Computed values

Formula, Symmetry, Functional, Remark, net magnetic moment μ [μ_B/atom]
SnCo4Sb12, "Im-3, no. 204", r2SCAN, -, 0.00
C3O6N8, "P21212, no. 18", r²SCAN+D4, -, 0.00
NiCoTi2, "Fm-3m, no. 225", r2SCAN, -, 0.06
Ni2Ge3O8, "Cmce, no. 64", r²SCAN+U, -, 0.00
Ti15VO24, P1, r2SCAN, the magnetic order is undecided, 0.05
Sr2MnP3O11, "P21/c, no. 14", r²SCAN+U, the magnetic order is undecided, 0.24
ordered Mg0.5Cd0.5O, "I41/amd, no. 141", r2SCAN, -, 0.00
Zn2Fe2OTe3, P-4m2, r2SCAN, -, 0.00
Mn3Nb3C, "I41md, no. 109", r2SCAN, -, 0.32
WO5P, "C2/c, no. 15", r²SCAN+U, -, 0.00
Fe4Co8GaSi3, Pm-3m, r2SCAN, -, 1.44
Y3Ba5Se8, "R-3m, no. 166", r2SCAN, -, 0.00
Co4LiB4, "P42/n, no. 86", r2SCAN, -, 0.00
Rh2Sr2Si, "C2/c, no. 15", r2SCAN, -, 0.00
Ba(BrO3)2·H2O, "C2/c, no. 15", r2SCAN, -, 0.00
clinoenstatite (MgSiO3), -, r2SCAN, -, 0.00
GaZn2Ti3, "P4/mmm, no. 123", r²SCAN+rVV10, the magnetic order is undecided, 0.00
Cu2SiSe3, "Cc, no. 9", r2SCAN, -, 0.00
Mn2As, "P4/nmm, no. 129", r2SCAN, the magnetic order is undecided, 0.00
MgSrBaSi2O7, "P21, no. 4", r2SCAN, -, 0.00
Pd3Mg4, "R-3, no. 148", r2SCAN, -, 0.00
V2In2O7, "C2/m, no. 12", HSE06, -, 0.18
Pb3Ga3TaSi2O14, P321, r2SCAN, -, 0.00
Co4Mn3Ge, "R-3m, no. 166", r2SCAN, -, 1.63
CrB-type NiHf, -, r2SCAN, -, 0.00
SrLaZnRuO6, Pc, HSE06, -, 0.00
C6H5N3, "P21/m, no. 11", r2SCAN, -, 0.00
ordered SrZr0.5Ti0.5O3, "Fm-3m, no. 225", r2SCAN, -, 0.00
Ni3Fe2(SeO3)6·2H2O, "P-1, no. 2", r²SCAN+U+rVV10, -, 0.00
HgLi2GeSe4, "I-42m, no. 121", r2SCAN, -, 0.00
Al5CoMn, "P4/mmm, no. 123", PBEsol, -, 0.40
HfCaN2, "R-3m, no. 166", r2SCAN, -, 0.00